Simulation summary

formula & space group & system & functional & remark & result \\
\hline
Sc6SeS5 & C2/m & - & SevenNet-l3i5 (machine-learned potential) & - & lowest zone-center optical phonon frequency (negative if imaginary) 50.46 cm⁻¹ \\
Mg$_3$S$_2$Se(010) surface & Cc, monoclinic & 6.1 Å thick & DFT-HSE06 & - & calculated minimum vertical band gap 3.773 eV \\
Al$_3$Cu$_2$Hf$_2$NiSc(010) surface & Amm2, orthorhombic & 11.1 Å thick & DFT-r2SCAN & - & WF 3.57 eV \\
PtRu & P4/nmm, tetragonal & - & DFT-r2SCAN & - & average volume per atom 14.4 Å3/atom \\
C$_5$Si$_4$Sn & Cm, monoclinic & substitutional boron on the carbon site (BC) (site 2 of 5), sublattice concentration 1/15 & SCAN & doubtful: it includes the strain energy of another functional's geometry & substitution energy 1.68 eV \\
stannite Cu2CdSnS4 & I-42m & Er substituting for Cd, 1 in 4 & DFT-PBEsol & doubtful & net spin magnetic moment per cell 2.331 μ_B; highest spin moment of any atom 2.406 μ_B \\
GaI$_4$Na$_3$ & I4/mmm, tetragonal & neutral sodium-on-gallium antisite defect (NaGa), 32 atoms per supercell & DFT-HSE06 & - & calculated maximum bandgap in the neighbourhood of the Fermi energy 2.797 eV; calculated gap between the highest occupied and lowest unoccupied levels 2.797 eV \\
Si$_3$Sn & Pmmn, orthorhombic & neutral tin vacancy defect (VSn), 32-atom supercell, Sn-rich conditions & DFT-PBEsol & - & defect formation enthalpy ΔH$_f$ 3.01 eV \\
TiTa2Mo & Immm & - & DFT-r2SCAN & - & density of states within about 0.2 eV of the Fermi energy 1.051 states/eV per atom; avg. Fermi velocity v$_F$ 4.087 10⁵ m/s \\
AuGaSc(11$\bar{2}$0) surface & P6$_3$/mmc, hexagonal & 8.8 Å thick & DFT-HSE06 & - & WF 4.39 eV \\
Ca$_8$Y(001) surface & I4/mmm, tetragonal & 10.9 Å thick & r2SCAN+SOC & doubtful: it includes the strain energy of another functional's geometry & surface formation energy 0.53 J/m² \\
Sr2Pt3Sn & R-3m & K substituting for Sr, 1 in 8 & r2SCAN+rVV10 & - & density of states within about 0.4 eV of the Fermi energy 0.409 states/eV per atom \\
AsLiSSe & Cm, monoclinic & - & DFT-HSE06 & doubtful: it includes the strain energy of another functional's geometry & formation enthalpy -0.64 eV atom⁻¹ \\
Ga$_3$Zr$_5$ & - & (101) film, ≈7 Å thick, Ga → Si substitution at the outermost Ga sites & DFT-r2SCAN & - & WF 3.57 eV \\
Y3RhPd2In2Sn & Amm2 & - & DFT-PBEsol & - & formation enthalpy -0.88 eV atom⁻¹ \\
S$_2$Se$_4$Zr$_3$ & C2/m, monoclinic & sheet, 2 ML & rVV10 & - & CBM depth below vacuum 5.33 eV \\
AuC$_2$Nb$_4$Zn & P$\bar{6}$m2, hexagonal & neutral niobium-on-gold antisite defect (NbAu), 32-atom simulation cell, with respect to the elemental phases & DFT-HSE06 & doubtful: it includes the strain energy of another functional's geometry & defect formation enthalpy ΔH$_f$ 0.67 eV \\
Mo$_3$S$_2$Se$_3$Te & Cm, monoclinic & sheet, thickness 1 layer & rev-vdW-DF2 & doubtful & hole effective mass m$_h$* harmonically averaged over directions 9.109 mₑ \\
AlGa$_2$ & P4/mmm, tetragonal & neutral gallium-on-aluminum antisite defect (GaAl), 54 atoms per supercell & DFT-HSE06 & - & density of states within about 0.4 eV of the Fermi energy 0.339 states/eV per atom \\
Al$_3$Ti$_2$Zn & P6$_3$/mmc, hexagonal & - & DFT-r2SCAN & - & lattice constant a 5.144 Å; lattice parameter c 8.094 Å \\
HfPd$_2$Pt & Cmcm, orthorhombic & - & DFT-PBEsol & - & average volume per atom 15.6 Å3/atom \\
MnPt$_3$ & P6$_3$/mmc, hexagonal & substitutional chromium on the manganese site (CrMn), with 16.7% chromium & DFT-PBEsol & - & density of states within about 0.4 eV of the Fermi energy 1.090 states/eV per atom; spin polarization near E$_F$ 36.42 %; net spin magnetic moment per cell 22.46 μ_B; highest spin moment of any atom 3.704 μ_B \\
rhombohedral Cu3KRb2As2 & R-3m & neutral K on the Rb site, 32-atom cell & DFT-r2SCAN & - & mean outward NN displacement Δr around the defect -0.032 Å; maximum atomic displacement in the host lattice 0.144 Å \\
L12 Pt$_3$Ti(311) surface & - & 4.7 Å thick & DFT-HSE06 & doubtful: it includes the strain energy of another functional's geometry & surface formation energy 2.19 J/m² \\